| Crystal | Case | Theory | Remark | ΔBE(Ni 2p3/2) vs. the substrate peak [eV] |
|---|---|---|---|---|
| clean NiSi(010) surface (indexed in Pnma with b as the shortest axis) | surface Ni atom (bonded to 4 Si, and to C of the adsorbate; 0.1 Å above the adsorbate-free surface's top heavy atom) beside reacted hexafluorobutadiene (split into C4F5 (on Ni and Si) and F (on Si)), coverage 0.89 per nm² | RPBE ΔSCF on r2SCAN+rVV10 geometries | its lab check passed, but had no case like this; the thin slab distorts; the surface is metastable, as it has a lower form; other products may be lower | -0.46 |